{"formula": "Cu3TaSeS3", "sg": "R3m, No. 160", "xc": "r²SCAN", "formation energy [eV per atom]": -0.7}
{"formula": "AlB2 (aluminum diboride)", "sg": "P6/mmm, No. 191", "case": "Cd atom occupying an Al lattice site (Cd_Al), 1 in 8", "xc": "GGA-PBE", "remark": "doubtful: it includes the strain energy of another functional's geometry", "substitution energy [eV]": 2.5}
{"formula": "MgZnSSe", "sg": "Pmm2, No. 25", "case": "I atom occupying a Se lattice site (I_Se), 1 in 8", "xc": "RPBE", "remark": "doubtful: it includes the strain energy of another functional's geometry", "substitution energy [eV]": 1.9}
{"formula": "AuSn4", "case": "(001)-oriented film, about 10 Å thick, with Pb for the outermost Sn", "xc": "GGA-PBE", "mean distance to the nearest neighbour [Å]": 2.845, "height between the outermost atoms [Å]": 9.041, "distance from a replaced site to the nearest atom of the rest of the film [Å]": 2.854}
{"formula": "GaAl3O6", "sg": "R3, No. 146", "case": "Ge atom occupying a Ga lattice site (Ge_Ga), 1 in 4", "xc": "GGA-PBE", "net spin moment of the cell [μB]": 0.999, "largest spin moment on one atom [μB]": 0.331}
{"formula": "MgCd3Zn4O8", "sg": "Cm, No. 8", "case": "Cu atom occupying a Zn lattice site (Cu_Zn) (site 1 of 3), 25% Cu", "xc": "GGA-PBEsol", "lattice constant a [Å]": 11.90, "lattice constant b [Å]": 6.656, "lattice constant c [Å]": 5.300, "mean distance from the doped site to its 4 nearest neighbours [Å]": 1.989, "change in volume per atom [%]": -0.979}
{"formula": "WMoSTe3", "sg": "P3m1, No. 156", "case": "Br atom occupying a S lattice site (Br_S), under +2.4% of biaxial strain in the (0001) plane (on the ordered crystal's own axes), 1 in 4", "xc": "r²SCAN", "computed widest gap near the Fermi level [eV]": 0.238, "computed gap between filled and empty levels [eV]": 0.238}
{"formula": "RhPd2(0001)", "sg": "P-3m1, No. 164", "case": "20.2 Å film", "xc": "GGA-PBEsol", "density of states within about 0.2 eV of the Fermi level [states/eV per atom]": 1.932}
{"formula": "SrSnO3", "sg": "Imma", "case": "neutral Sr-on-Sn antisite, 30-atom cell", "xc": "GGA-PBEsol", "net spin moment of the cell [μB]": 2, "largest spin moment on one atom [μB]": 0.178}
{"formula": "SiGe", "sg": "P1, No. 1", "case": "C atom occupying a Ge lattice site (C_Ge) (site 4 of 4), 1 in 16", "xc": "LDA", "remark": "doubtful: it includes the strain energy of another functional's geometry", "substitution energy [eV]": 1.5}
{"formula": "rock-salt ZnO", "sg": "Fm-3m", "case": "N substituting for O, 1 in 16", "xc": "AM05", "remark": "doubtful: the moment doesn't fit the electron count, so bands are partly filled on this k-mesh", "net spin moment of the cell [μB]": 0.796, "largest spin moment on one atom [μB]": 0.247}
{"formula": "TiWTe3S", "case": "ultrathin sheet", "xc": "r²SCAN", "remark": "doubtful", "work function [eV]": 5.0}
{"formula": "MgZnSe2", "sg": "R3m", "case": "(11-20) surface, 10.2 Å film", "xc": "GGA-PBEsol", "ionization energy [eV]": 5.9}
{"formula": "ThWB4", "sg": "Cmmm, No. 65", "xc": "revTPSS", "computed band gap [eV]": 0.0}
{"formula": "GaB3N3As", "sg": "Cm, No. 8", "xc": "r²SCAN", "hole mass (harmonic mean over directions) [m_e]": 0.365}
{"formula": "ilmenite-type cadmium metastannate", "experiment": "band gap 3.07 eV (ilmenite)", "xc": "revPBE", "computed smallest direct gap [eV]": 1.363}
{"formula": "HfNi2Si2", "sg": "I4/mmm, No. 139", "xc": "GGA-PBEsol", "volume [Å³ per atom]": 13}
{"formula": "Cd2NF", "sg": "R-3m", "case": "(11-20) surface, 3.5 Å film", "xc": "GGA-PBEsol", "density of states within about 0.2 eV of the Fermi level [states/eV per atom]": 0.346}
{"formula": "FeCo", "case": "(110)-oriented film, about 8 Å thick", "xc": "GGA-PBE", "magnetic moment [μB per atom]": 2.2}
{"formula": "Si2GeSn", "sg": "P3m1", "case": "(11-20) surface, 6.2 Å film, hydrogen-capped", "xc": "HSEsol", "computed smallest direct gap [eV]": 3.055}
{"formula": "Co3Tc", "sg": "Pm-3m, No. 221", "xc": "WC", "magnetic moment [μB per atom]": 0.3}
{"formula": "Ga3P2As(100)", "sg": "I-4m2, No. 119", "case": "3.9 Å film", "xc": "HSE06@PBE", "computed smallest direct gap [eV]": 2.495}
{"formula": "ScInO3", "sg": "P6_3/mmc, No. 194", "case": "neutral O vacancy defect (Vac_O) (3-fold site), 30-atom cell, from the pure elements", "xc": "SevenNet-0+D3(BJ) (machine-learned potential)", "formation energy [eV]": 6.4}
{"formula": "Fe5Co2PtNi2", "sg": "P4mm, No. 99", "xc": "GGA-PBEsol", "lattice constant a [Å]": 2.629, "lattice constant c [Å]": 16.56}
{"formula": "Y2Sc5InN8", "sg": "Cmmm, No. 65", "xc": "PET-OMat-S (machine-learned potential)", "bulk modulus [GPa]": 176}
{"formula": "AlIn7P6As2", "sg": "C2, No. 5", "xc": "PBE+rVV10L", "remark": "doubtful: it includes the strain energy of another functional's geometry", "energy of mixing from In4P3As and Al4P3As in the I212121 structure [meV/atom]": 2.135}
{"formula": "PbGeAs2", "sg": "Cm, No. 8", "case": "ultrathin sheet, 1 layer", "xc": "r²SCAN", "remark": "doubtful", "ionization energy [eV]": 5.2}
{"formula": "InGa5PAs5", "sg": "P3m1, No. 156", "case": "neutral Ga vacancy defect (Vac_Ga) (site 5 of 5), 36-atom cell", "xc": "GGA-PBEsol", "remark": "doubtful: the moment doesn't fit the electron count, so bands are partly filled on this k-mesh", "net spin moment of the cell [μB]": 0.625, "largest spin moment on one atom [μB]": 0.057}
{"formula": "TiMoAl4", "sg": "Amm2", "case": "W substituting for Ti, under -1% of biaxial strain in the (010) plane (on the ordered crystal's own axes), 16.7% W", "xc": "GGA-PBEsol", "lattice constant a [Å]": 3.913, "lattice constant b [Å]": 3.890, "lattice constant c [Å]": 11.88, "mean distance from the doped site to its 12 nearest neighbours [Å]": 2.794, "change in volume per atom [%]": 0.173}
{"formula": "NiWO4", "sg": "P2/c", "case": "(001) surface, 9.9 Å film", "xc": "GGA-PBE", "surface energy [J/m²]": 0.9}
{"formula": "Ga6Al2P7As", "sg": "P3m1, No. 156", "xc": "LDA", "computed widest gap near the Fermi level [eV]": 1.169, "computed gap between filled and empty levels [eV]": 1.169}
{"formula": "Ga4ScAlN6", "sg": "Cm, No. 8", "xc": "GGA-PBE", "volume [Å³ per atom]": 12}